First-principles data

gaseous Co(NO)(thf) (name: nitrosyl(tetrahydrofuran)cobalt) was studied in ωB97M-V//ωB97X-D3(BJ) (remark: not checked against measurements; spin-contaminated), where its adiabatic electron affinity (the anion is in loosely held pieces) equals 0.22 eV.

gaseous SbH(OSiMe3) (name: hydrido(trimethylsiloxo)antimony) was studied in ωB97M-V//ωB97X-D3(BJ) (remark: not checked against measurements), where its adiabatic electron affinity equals 1.36 eV.